Calculated properties

MgO$_2$ [Pa$\bar{3}$]
functional: rMS-RPBEl
average volume per atom: 9.9 A^3/atom

wulfenite (PbMoO4) [I41/a], at 6 GPa
functional: B3LYP
calculated direct gap E$_g$,dir: 4.181 eV

NbW2Si6 [C222]
functional: PET-OMat-S (machine-learned potential)
lowest zone-centre optic mode frequency (negative when imaginary): 139.6 cm⁻¹

PbWO$_3$ [Pm$\bar{3}$m]
functional: DFT-PBEsol
remark: without LO-TO splitting
ω$_{max}$(Γ): 578 cm⁻¹

CsKNaP [P$\bar{3}$m1]
functional: DFT-HSE06
ΔE$_f$: -0.28 eV atom⁻¹

AgIrS$_2$ [P$\bar{3}$m1]
functional: DFT-PBEsol
remark: doubtful
orientationally averaged effective hole mass (harmonic average): 0.332 m0

Ba$_2$LuPdO$_6$ [Fm$\bar{3}$m]
functional: DFT-HSE06
D(E) averaged from about 0.2 eV below to about 0.2 eV above E$_F$: 0.869 states/eV per atom

Ti$_2$Co [I4/mmm], pressure: 2 GPa
functional: DFT (LDA)
magnetization M: 0.00 Bohr magnetons per atom